DFT results

Crystal & System & Functional & ⁶⁹Ga quadrupole coupling constant [MHz] & Quadrupolar asymmetry parameter η$_{Q}$ & Local spin population from Voronoi analysis [electrons] & Site-projected net spin of s character (PAW sphere) [electrons] & Atomic p spin population ρ$_{p}$ (PAW sphere) [electrons] & N$_{d}$↑ − N$_{d}$↓ in the atom's PAW sphere [electrons] \\
\hline
hexagonal gallium nitride & Mn$_{\mathrm{Ga}}$–Li$_{\mathrm{i}}$, charge +1, spin 2, about C1 symmetry, nucleus: Ga with 4 N at 1.89 to 2.01 Å and 1 Li at 2.33 Å, 3.4 Å from the atom with the most spin & hybrid DFT (HSE06) & -24.1 & 0.54 & 0.008 & 0.004 & 0.005 & 0.001 \\